{"compound": "CrPO₅", "space_group": "Cc, no. 9", "system": "Mo at the Cr position (Mo_Cr), substitution level 1/4", "method": "PBEsol", "remark": "doubtful: two programs disagree under PBEsol", "substitution energy [eV]": -0.9}
{"compound": "Hf2Ti3Al2C3", "space_group": "R3m", "system": "B substituting for C (next to 6 Hf), 1 in 12", "method": "PET-MAD-S 1.6 (machine-learned potential)", "substitution energy [eV]": 1.6}
{"compound": "Y5RuCu4", "space_group": "P4/mmm", "method": "r2SCAN", "lattice constant a [Å]": 3.450, "c [Å]": 17.25, "calculated density [g/cm3]": 6.469, "average nearest-neighbor distance [Å]": 2.975, "shortest interatomic distance d_min [Å]": 2.943}
{"compound": "TaCo2Al5", "space_group": "I4/mmm", "method": "r2SCAN", "E_f [eV atom⁻¹]": -0.4}
{"compound": "YB", "space_group": "Cmcm, no. 63", "method": "PBEsol", "cell volume per atom [A^3/atom]": 18}
{"compound": "Cu3Au-type MnNi₃", "method": "GAM", "average DOS within approximately ±0.4 eV of the Fermi level [states/eV per atom]": 0.984, "spin polarisation in the vicinity of the Fermi level [%]": -43.61, "max. atomic spin moment ms [μ_B]": 3.589, "experimental value": "ordered moment 3.2 μB (for Mn, ordered alloy)"}
{"compound": "CaMg₅Sn₆", "space_group": "C2/m, no. 12", "system": "(010) facet, slab thickness = 14.3 Å", "method": "HSE06", "remark": "doubtful: it includes the strain energy of another functional's geometry", "surface formation energy [J m⁻²]": 0.5}
{"compound": "CuAlSeTe", "space_group": "Cc, no. 9", "system": "(010) facet, slab thickness = 16.3 Å", "method": "r2SCAN", "IP [eV]": 5.4}
{"compound": "ordered Hf₀.₅Ti₀.₅W₇", "space_group": "Cmmm, no. 65", "system": "neutral W vacancy (V_W) (site 4 of 6), 32-atom cell, μi = μi(pure element)", "method": "r2SCAN", "energy of formation [eV]": 4.1}
{"compound": "RuPdGa₂", "space_group": "P4/mmm, no. 123", "system": "(110) facet, slab thickness = 8.6 Å", "method": "LDA", "work function [eV]": 4.9}
{"compound": "MoP₂", "space_group": "Cmc2₁, no. 36", "system": "Se at the Mo position (Se_Mo), substitution level 1/12", "method": "r2SCAN", "average DOS within approximately ±0.4 eV of the Fermi level [states/eV per atom]": 0.173}
{"compound": "Y₄CuSn₈", "space_group": "Pmm2, no. 25", "system": "La at the Y position (La_Y) (site 2 of 4), substitution level 1/8", "method": "HSE06", "average DOS within approximately ±0.4 eV of the Fermi level [states/eV per atom]": 0.303}
{"compound": "W8Cr", "space_group": "I4/mmm", "system": "(100) surface, 9.4 Å film", "method": "HSE06", "remark": "doubtful: it includes the strain energy of another functional's geometry", "surface formation energy [J m⁻²]": 4.4}
{"compound": "CaYPt₂", "system": "thin film exposing the (110) face, with a thickness of about 10 Å, orientation given in the ordered crystal's own axes", "method": "HSE06", "work function [eV]": 3.1}
{"compound": "TaV5C6", "space_group": "C2/m", "method": "PET-OMAD-S (machine-learned potential)", "remark": "without LO-TO splitting", "maximum zone-center phonon frequency (no LO-TO splitting) [cm-1]": 776}
{"compound": "RuCu₃S₄", "space_group": "I-42m, no. 121", "method": "OFR2", "average DOS within approximately ±0.4 eV of the Fermi level [states/eV per atom]": 0.472}
{"compound": "NbAuSe₂", "space_group": "P6₃/mmc, no. 194", "system": "(11-20) facet, slab thickness = 8.5 Å", "method": "vdW-DF3-opt2", "remark": "doubtful: it includes the strain energy of another functional's geometry", "surface formation energy [J m⁻²]": 1.1}
{"compound": "Ti₅TaCo₆", "space_group": "Cmmm, no. 65", "system": "(010) facet, slab thickness = 12.5 Å", "method": "PBEsol", "magnetization M [μB per atom]": 0.2}
{"compound": "orthorhombic perovskite ScAlO₃", "system": "(100) facet, slab thickness = 5.2 Å", "method": "r2SCAN", "surface formation energy [J m⁻²]": 1.8}
{"compound": "ordered Mg₀.₅Zn₀.₅O", "space_group": "I-42d, no. 122", "system": "(001) biaxial strain, ε∥ = +0.75%", "method": "HSE06", "calculated widest gap in the density of states around EF [eV]": 3.687, "calculated highest occupied to lowest unoccupied eigenvalue gap [eV]": 3.687, "experimental value": "Mg0.5Zn0.5O (alloy): band gap 4.5 eV (film, metastable solid solution)"}
{"compound": "CaRh₂GaSi", "space_group": "I4mm, no. 107", "method": "PBEsol", "bulk modulus B0 [GPa]": 116}
{"compound": "BaPdO3", "space_group": "C2/m", "method": "vdW-DF-cx", "cell volume per atom [A^3/atom]": 15}
{"compound": "ordered Mg₀.₂₅Cd₀.₂₅Zn₀.₅Te", "space_group": "P3m1, no. 156", "system": "Se at the Te position (Se_Te) (next to 4 Zn), substitution level 1/16", "method": "BEEF-vdW", "calculated widest gap in the density of states around EF [eV]": 0.802, "calculated highest occupied to lowest unoccupied eigenvalue gap [eV]": 0.802}
{"compound": "Sr₂CaI₆", "system": "Se at the I position (Se_I) (next to 2 Ca and 1 Sr) in a sheet, substitution level 1/18", "method": "HSE06", "calculated widest gap in the density of states around EF [eV]": 2.806, "calculated highest occupied to lowest unoccupied eigenvalue gap [eV]": 2.022, "net magnetic moment of the simulation cell (spin only) [μ_B]": 1, "max. atomic spin moment ms [μ_B]": 0.619}